According to r2SCAN+U, Ni2V2O7 (nickel pyrovanadate) in P2_1/c has a cV(298 K) of 0.602 kJ/(kg K).
At the r2SCAN+rVV10 level, Tl2TeI6 in P2_1/c shows a cV(298 K) of 0.171 kJ/(kg K).
At the r2SCAN+rVV10 level, ZnCuAgSiTe4 in I-4 shows a cV(298 K) of 0.245 kJ/(kg K).
At the r²SCAN level, Zn3Ag2F8 in C2/m shows a cV(298 K) of 0.512 kJ/(kg K).
According to r2SCAN+rVV10, HgCdTe2 in I-42d has a cV(298 K) of 0.172 kJ/(kg K).
At the r²SCAN level, NaBaScB2O6 in R-3 shows a cV(298 K) of 0.580 kJ/(kg K).
According to r2SCAN+U, RbCr(C2O4)2·2H2O in C2/m has a cV(298 K) of 0.774 kJ/(kg K).
According to r²SCAN, ZnCdMg2O4 in I-42m has a cV(298 K) of 0.533 kJ/(kg K).
According to r²SCAN, TbInO3 (terbium indate) in P6_3cm has a cV(298 K) of 0.313 kJ/(kg K).
At the r2SCAN+rVV10 level, TbTlS2 in R-3m shows a cV(298 K) of 0.221 kJ/(kg K).
At the r²SCAN level, Mg2V2O7 (magnesium pyrovanadate) in P-1 shows a cV(298 K) of 0.752 kJ/(kg K).
At the r2SCAN+rVV10 level, SrYAgTe3 in Pnma shows a cV(298 K) of 0.219 kJ/(kg K).
At the r²SCAN level, Sc2Cu2Ba3O5S2 in I4/mmm shows a cV(298 K) of 0.395 kJ/(kg K).
At the r²SCAN level, Th3N4 (thorium(IV) nitride) in R-3m shows a cV(298 K) of 0.195 kJ/(kg K).
At the r²SCAN level, HfMg6S8 in Fm-3m shows a cV(298 K) of 0.582 kJ/(kg K).
According to r2SCAN+rVV10, FeBa2S3 in Pnma has a cV(298 K) of 0.330 kJ/(kg K).